{"formula": "amorphous Al2O3 with 7.2 OH/nm²", "case": "reaction OH* + iPrOH → OiPr* + H2O (iPrOH = isopropanol), 1.11 nm² periodic slab model", "xc": "r²SCAN+rVV10", "remark": "one patch of a glass that a learned potential made; the slab has a lower form", "r(Al–O) for the bond formed, product structure [Å]": 1.72}